compound & symmetry & case & theory & remark & result \\
\hline
Sb adatom on free-standing 1H-MoS2 monolayer with a Mo monovacancy & - & - & rev-vdW-DF2 on r²SCAN+rVV10 geometries & the same calculation in r2SCAN+rVV10 missed its lab check & binding energy (at its deepest site, against the free atom, positive if bound) 4.38 eV; energy relative to the free atom (at the transition state for passing through) -1.98 eV; energy relative to an adatom on the pristine sheet (at its deepest site) -3.88 eV; energy relative to an adatom on the pristine sheet (at the transition state for passing through) -1.49 eV \\
amorphous InGaZnO4 quenched at 3 K/ps & - & In atom (bonded to 6 O; 3.69 Å from the defect) at interstitial H (charge -1; as H on metal; nearest metals Zn at 1.7 Å, Zn at 1.9 Å, In at 2.2 Å, Ga at 2.7 Å and Ga at 3.1 Å) & LAK on r²SCAN geometries & such values missed their lab check, which had only other elements; a learned potential made the glass; usually not the lowest form at this charge; includes a lasting rearrangement of the glass & quadrupole coupling C_Q of ¹¹⁵In -146 MHz \\
β-silicon nitride & - & complex formed by a N monovacancy and a P atom occupying a Si lattice site, charge -3, spin 1/2, on the N site with 3 Si at a mean 1.74 Å, about Cs symmetry, nucleus: N with 2 Si at 1.62 to 1.63 Å, 2.51 Å from the atom with the most spin, mean of 2 alike & HSE06 & its atoms moved far from the named sites & isotropic ¹⁴N hyperfine coupling a 9.02 MHz; axial ¹⁴N hyperfine coupling b (A∥ = a + 2b) 1.88 MHz; quadrupole coupling eQVzz/h of ¹⁴N 1.01 MHz; field-gradient asymmetry η 0.70; net spin on the atom (in its Voronoi cell) 0.037 electrons; net s spin on the atom (in its PAW sphere) 0.003 electrons \\
α-quartz SiO2 & P3221 & vanadium (V, which isn't a vacancy) on Si's site, net spin 0 μB at charge +1 and 1 μB at charge 0 & r²SCAN & - & mass-weighted displacement ΔQ between the charge states (+1/0) 1.75 amu^½ Å; largest displacement of an atom between the charge states (+1/0) 0.18 Å \\
diamond cubic Si & Fd-3m & interstitial Mn, in the lowest form on its migration path & PBEsol & the same calculation in r2SCAN missed its lab check & relaxation volume (charge +1, Fermi level at the valence band top) 2.9 Å³; relaxation volume (charge +1, Fermi level at the conduction band bottom) -0.1 Å³ \\
4H-SiC & P63mc & B on Si's site next to O on C's site, 4H polytype, charge +1, on the Si site with 4 C at 1.88 to 1.89 Å and the C site with 4 Si at 1.88 to 1.90 Å, atom: B with 3 C at 1.63 Å, part of the defect & r²SCAN & - & Bader charge of B (ground state) 1.82 e \\
Y3In5 & Cmcm & r2SCAN structure, axes b < a < c & r²SCAN + Boltzmann transport with a constant relaxation time & this method missed its lab check on Hall coefficients for a constant mean free path; the mean Hall coefficient's sign depends on the scattering that is assumed & ordinary weak-field Hall coefficient at 295 K (negative if electron-like) (field along a) -1.19 ×10⁻¹⁰ m³/C; ordinary weak-field Hall coefficient at 295 K (negative if electron-like) (field along b) -5.42 ×10⁻¹⁰ m³/C; ordinary weak-field Hall coefficient at 295 K (negative if electron-like) (field along c) -5.59 ×10⁻¹⁰ m³/C; ordinary weak-field Hall coefficient at 295 K (negative if electron-like) (averaged over directions) -4.07 ×10⁻¹⁰ m³/C \\
gas-phase ion-pair formation e⁻ + AlMe3(NH3) → AlMe2(NH3)⁺ + CH3⁻ + e⁻ & - & - & ωB97M-V//ωB97X-D3(BJ) & not checked against measurements & thermochemical threshold energy at 0 K 8.48 eV \\
zinc at the coincidence-lattice interface of copper (111) with the tantalum-terminated (0001) face of WC-type TaN & - & 1 solute per 0.66 nm², 4:3 surface unit cell match, twist angle 30°, TaN strain -0.6% and -0.6% & RPBE & the same calculation in r2SCAN missed its lab check; an idealized interface, with no sites tried inside the TaN; the conductor would break within itself first & Rice-Wang change in the work of separation per solute atom (negative if embrittling) (solute on the Cu fracture surface) -0.16 eV \\
non-crystalline Ga-Zn oxide of metal composition Ga:Zn = 1:5 & - & H atom (neighbours Zn at 1.67 Å (which has 3 O), Zn at 1.74 Å (3 O); nearest O at 2.90 and 2.92 Å) at an O vacancy holding one H (charge -1; as H on metal; the missing O was bonded to 1 Ga and 2 Zn; nearest metals Zn at 1.8 Å, Zn at 2.1 Å, Zn at 2.7 Å, Zn at 2.7 Å and Ga at 2.9 Å) & LAK on r²SCAN geometries & such values missed their lab check, which had only other elements; a learned potential made the glass; metals trap two of the electrons, and in HSE06 such forms are almost never as stable as charge +1 & quadrupole coupling C_Q of ²H 0.051 MHz; field-gradient asymmetry η 0.55 \\
gas-phase reaction AuMe(CO) → AuMe + CO & - & - & a collision-limit estimate on ωB97M(2)//PBE0-D3(BJ) & not checked against measurements & log10 of an upper bound on the high-pressure rate constant in s⁻¹ (200 °C) 1.8; log10 of an upper bound on the high-pressure rate constant in s⁻¹ (300 °C) 4.5; log10 of an upper bound on the high-pressure rate constant in s⁻¹ (400 °C) 6.4 \\
alpha-alumina & R-3c & Na interstitial defect, in the q = +1 charge state & HSE06 & - & distance from Na to O (the 6 nearest O) 2.03 Å; stretching force constant between Na and O (the 6 nearest O) 7.3 eV/Å²; distance from Na to Al (the 2 nearest Al) 2.21 Å; stretching force constant between Na and Al (the 2 nearest Al) 7.6 eV/Å² \\
an adlayer of CH on Ru(10-15) & - & 1.35 nm² cell & r²SCAN+rVV10//rev-vdW-DF2 & - & mean formation energy per adsorbate (0.7 per nm², against CH4(g) and H2(g)) 0.41 eV; mean formation energy per adsorbate (3.0 per nm², against CH4(g) and H2(g)) 0.40 eV; mean formation energy per adsorbate (5.9 per nm², against CH4(g) and H2(g)) 0.59 eV; mean formation energy per adsorbate (8.9 per nm², against CH4(g) and H2(g)) 0.71 eV; mean formation energy per adsorbate (11.8 per nm², against CH4(g) and H2(g)) 0.77 eV; mean formation energy per adsorbate (12.6 per nm², against CH4(g) and H2(g)) 0.87 eV \\
single indium adatom on suspended monolayer GaS without defects & - & adsorption configuration, supercell of 64 atoms excluding the adatom & HSE06+rVV10 on r²SCAN+rVV10 geometries & - & highest filled level relative to the vacuum (on the atom's side) -3.71 eV; lowest empty level relative to the vacuum (on the atom's side) -3.23 eV \\
slab model of the orthorhombic Pca21 HfO2 (011) surface (free-standing, 8 cation layers) & - & polarized along c, with OH⁻ and H⁺ bound to the positive and negative surfaces respectively, each at a coverage of 2 per 37 Å² & r²SCAN on r²SCAN+rVV10 geometries & not checked against measurements; it may have no barrier to the lower form; sensitive to the arrangement of H; only metastable & vacuum level at the polarization's positive face minus that at its negative face 0.71 eV \\
gaseous Zr(MeCp)2Me(OMe) & - & name: methoxo(methyl)bis(methylcyclopentadienyl)zirconium & binary-encounter-Bethe (BEB) theory on Hartree-Fock orbitals with an ωB97M-V threshold & not checked against measurements; Hartree-Fock's electronic state may differ from DFT's & electron-impact ionization rate coefficient (Maxwellian electrons, kT = 2 eV) 1.4e-15 m³/s; electron-impact ionization rate coefficient (Maxwellian electrons, kT = 3 eV) 9.4e-15 m³/s; electron-impact ionization rate coefficient (Maxwellian electrons, kT = 5 eV) 5.4e-14 m³/s; electron-impact ionization rate coefficient (Maxwellian electrons, kT = 10 eV) 2.7e-13 m³/s \\
C2H5 on Rh(111) & - & supercell area of 1.01 nm² & optB88-vdW//rev-vdW-DF2 & a forced packing, past saturation & mean formation energy per adsorbate (9.9 per nm², against CH4(g) and H2(g)) 2.07 eV \\
one W atom on free-standing monolayer 1H-WS2 with O in place of one S of the upper face & - & - & rev-vdW-DF2 on r²SCAN+rVV10 geometries & the same calculation in r2SCAN+rVV10 missed its lab check; a lower state that displaces an atom of the sheet isn't counted & binding energy (at its deepest site, against the free atom, positive if bound) 3.87 eV; energy relative to an adatom on the pristine sheet (at its deepest site) -2.24 eV \\
one Mg atom on free-standing monolayer h-BN with a four-atom hole (one B and its three neighbours) & - & - & r²SCAN+rVV10 & this method missed its lab check & binding energy (at its deepest site, against the free atom, positive if bound) 0.24 eV; energy relative to the free atom (at the transition state for passing through) 0.25 eV; energy relative to bulk Mg (at its deepest site) 1.57 eV; energy relative to bulk Mg (at the transition state for passing through) 2.06 eV; energy relative to an adatom on the pristine sheet (at its deepest site) -0.10 eV; energy relative to an adatom on the pristine sheet (at the transition state for passing through) 0.39 eV \\
wurtzite BeO & P63mc & P on O's site, charge -1, no free-carrier scattering, 1e20 defects/cm³, averaged over directions & HSE06 (partly with r²SCAN force constants) + T-matrix and Boltzmann transport & the same calculation in r2SCAN missed its lab check on dopants that give free carriers; the defect's scattering is probably a little low; the change in the bonds probably reaches beyond the atoms calculated & lattice thermal conductivity at 300 K (free paths limited by boundaries to 20 nm) 42.7 W/(m K); lattice thermal conductivity at 300 K (free paths limited by boundaries to 100 nm) 88.8 W/(m K); lattice thermal conductivity at 300 K (free paths limited by boundaries to 1000 nm) 142 W/(m K) \\
single Ni atom on suspended monolayer h-BN with a B monovacancy, 2% biaxial tension applied & - & as adsorbed & r²SCAN+rVV10 & - & Bader charge of Ni 1.05 e; Hirshfeld moment of Ni 0.77 μB; net spin moment 1 μB; shortest Ni-N distance 1.76 Å \\
gas-phase reaction AlH3(NCMe) → AlH3 + MeCN & - & NCMe: acetonitrile & PBE0-D3(BJ) & this method missed its lab check & bond dissociation enthalpy at 298 K 91.2 kJ/mol; reaction entropy at 298 K and 1 bar 124 J/(mol K) \\
the reaction CH3NH* → CH3* + NH* on Al-terminated γ-TiAl(110) & - & - & rev-vdW-DF2 & - & C-N distance in the transition state (breaking bond) 2.05 Å; magnitude of the transition state's imaginary frequency (rigid slab) 565 cm-1; net Bader charge on the adsorbate in the transition state -1.33 e; zero-point correction to the forward barrier -0.14 eV \\
gas-phase reaction SiH3I → SiHI + H2 & - & - & transition-state theory on r²SCAN-D4//PBE0-D3(BJ) with Lindemann falloff & the same calculation in ωB97M-V missed its lab check on main-group rates & log10 of the rate constant in s⁻¹ (300 °C, in 100 Pa of N2) -8.6 \\
(110) face of bare tungsten & - & ordered monolayer of the thiol C11H24OS (R-SH → RS* + ½ H2, R = 11-hydroxyundecyl), Γ = 3.54 molecules nm⁻², 1/cell & r²SCAN+rVV10 on rev-vdW-DF2 geometries & not checked against measurements & reaction energy per molecule (from the uncoated surface and the gas, negative if favourable) -3.56 eV; work function of the uncoated surface 5.01 eV \\
the reaction Mo((CH3)3CN)2(N(CH3)2)2* → Mo(CH3C(CH2)(CH3)N)((CH3)3CN)(N(CH3)2)2* + H* on Mo(110) precovered with 9.1 O per nm² & - & 1.75 nm² cell & optB88-vdW//rev-vdW-DF2 & the same calculation in rev-vdW-DF2 missed its lab check on clean surfaces' barriers & energy of the transition state relative to the gas-phase reactant -1.69 eV; energy of the transition state less that on the clean surface, both relative to the gas 2.13 eV \\
polar Pca2₁ phase of Hf0.5Zr0.5O2 with 3.12 cat.% Ca and compensating vacancies on 1.56% of O sites & - & biaxially strained (-1%) (111) film, one Zr16Hf15CaO63 special quasi-random supercell, monodomain state, direction 1 the long axis and direction 3 the polar axis, with P measured from fluorite & PBEsol & not checked against measurements & piezoelectric constant e33 -1.46 C/m²; piezoelectric constant e31 -1.05 C/m²; piezoelectric constant e32 -1.56 C/m²; piezoelectric constant e15 -0.14 C/m²; piezoelectric constant e24 0.70 C/m² \\
Chevrel-phase AgMo6Se8 & - & r2SCAN-optimized geometry & HSE06 & - & ballistic conductance per area (across the (0001) plane) 0.194 ×10¹⁵ S/m²; ballistic conductance per area (across the (10-10) plane) 0.179 ×10¹⁵ S/m²; ballistic conductance per area (across the (11-20) plane) 0.177 ×10¹⁵ S/m²; ballistic conductance per area (across the (10-11) plane) 0.173 ×10¹⁵ S/m² \\
monoclinic Hf0.5Zr0.5O2 (P21/c) alloyed with Si at 6.25% of the metal sites & - & epitaxially strained to the (001) plane of the polar phase at +3% biaxial strain, in its own lowest-energy orientation, single Hf15Zr15Si2O64 SQS & LDA & not checked against measurements & shortest edge of the pseudocubic cell 5.051 Å; middle edge of the pseudocubic cell 5.129 Å; longest edge of the pseudocubic cell 5.384 Å \\
an isolated pair of neutral Rb and Rh atoms & - & lowest electronic state found, relative to the separate atoms & scalar-relativistic LDA & not checked against measurements & interaction energy (0.7 Å apart) 808.8 eV; interaction energy (0.8 Å apart) 496.4 eV; interaction energy (0.9 Å apart) 302.2 eV; interaction energy (1 Å apart) 183.4 eV; interaction energy (1.1 Å apart) 112.2 eV; interaction energy (1.2 Å apart) 69.00 eV \\
bare Ru(0001) surface versus a methylated amorphous SiO2 surface used to model SiOCH, with 2.8 Si-CH3 and 1.4 OH per nm² & - & initial uptake of bis(ethylcyclopentadienyl)ruthenium after the inhibitor hexamethyldisilazane (100 Pa; a full layer wherever it stays), p_precursor = 10 Pa & transition-state theory on r²SCAN+rVV10 (no better than guessing on published processes) & this method missed its lab check on sticking probabilities; first steps on ideal surfaces, not a film's selectivity; one patch of a glass that a learned potential made; the slab may have a lower form; this approach missed its lab check on selectivity; uptake on Ru(0001) is rough & log10 of the uptake rate on Ru(0001) over that on SiOCH (150 °C) 24.9; log10 of the uptake rate on Ru(0001) over that on SiOCH (250 °C) 19.0; log10 of the uptake rate on Ru(0001) over that on SiOCH (350 °C) 15.1 \\
aqueous-phase Si–O bond cleavage by H2O in a Si(CH3)2(OH)-OSiH3 cluster model of low-k organosilicate glass & - & alternative associative route rather than the lowest found, in neat water with 3 additional explicit waters & LC-ωPBE-D3(BJ)/SMD//B3LYP-D4 & this method missed its lab check & Gibbs energy barrier at 25 °C (largest rise from the reactants or any minimum reached first) 128.6 kJ/mol \\